Computed values

Crystal	Symmetry	Method	Result
RhIr2Pt6	Fmmm, No. 69	r²SCAN	mean Bader effective charge QB of Rh 0.27 e; mean Bader effective charge QB of Ir 0.13 e; mean Bader effective charge QB of Pt -0.09 e
EuNbO3	Imma, No. 74	r²SCAN	mean Bader effective charge QB of Eu 1.63 e; mean Bader effective charge QB of Nb 2.44 e; mean Bader effective charge QB of O -1.36 e
Au5Al	C2/m	r²SCAN	mean Bader effective charge QB of Au -0.41 e; mean Bader effective charge QB of Al 2.04 e
CaFeIr	Imma, No. 74	r²SCAN	mean Bader effective charge QB of Ca 1.31 e; mean Bader effective charge QB of Fe 0.11 e; mean Bader effective charge QB of Ir -1.42 e
MnCo5Al4	P4/mmm, No. 123	r²SCAN	mean Bader effective charge QB of Mn 0.48 e; mean Bader effective charge QB of Co -1.70 e; mean Bader effective charge QB of Al 2.00 e
Mo3Cr5	Cmmm	r²SCAN	mean Bader effective charge QB of Mo -0.08 e; mean Bader effective charge QB of Cr 0.05 e
Sr3Ag2Sc2O5S2	I4/mmm, No. 139	r²SCAN	mean Bader effective charge QB of Ag 0.31 e; mean Bader effective charge QB of Sr 1.58 e; mean Bader effective charge QB of Sc 2.03 e; mean Bader effective charge QB of O -1.45 e; mean Bader effective charge QB of S -1.09 e
SrNbH5	Pnnm, No. 58	r²SCAN	mean Bader effective charge QB of Sr 1.54 e; mean Bader effective charge QB of Nb 1.38 e; mean Bader effective charge QB of H -0.58 e